Calculated properties

At the ωB97X-D3(BJ) level, gaseous SiH3CH2SiH2Me (name: 1,3-disilabutane) shows a C-H bond distance of 1.102 angstrom, a shortest C–Si bond of 1.866 angstrom, a maximum C–Si bond length of 1.872 angstrom and a Si-H bond distance of 1.489 angstrom. At the r2SCAN meta-GGA level, a C dangling bond (backed by three Si, a C adatom over a second-layer C) with added H near the interface of SiO2 on the polar faces of 4H-SiC (model 2) (0.4 Å into the amorphous SiO2 from interface 1, the Si face, (0001), of 4H-SiC against SiO2) (remark: one site in one model; this method missed its lab check) shows a C-H bond distance, charge state 0 of 1.085 angstrom, a harmonic C-H stretch frequency at charge 0 of 3162 cm^-1, a C-H stretch wavenumber with anharmonic correction, charge 0 of 3047 cm^-1, a harmonic C-D stretching-mode wavenumber in the 0 charge state of 2322 cm^-1 and an anharmonic C-D stretch wavenumber at charge state 0 of 2259 cm^-1. At the ωB97X-D3(BJ) level, gaseous MePO3H2 (name: methylphosphonic acid) shows a C-H bond distance of 1.090 angstrom, a r(C-P) of 1.784 angstrom, a shortest P–O bond of 1.468 angstrom, a maximum P–O bond length of 1.603 angstrom and an O-H bond distance of 0.964 angstrom. According to ωB97X-D3(BJ), gaseous CF3C≡CH⁺ (doublet, cation of: 3,3,3-trifluoropropyne) has a C-H bond distance of 1.082 angstrom, a shortest C–C bond length of 1.244 angstrom, a longest C–C bond distance of 1.534 angstrom, a shortest C–F bond of 1.311 angstrom and a maximum C–F bond length of 1.322 angstrom.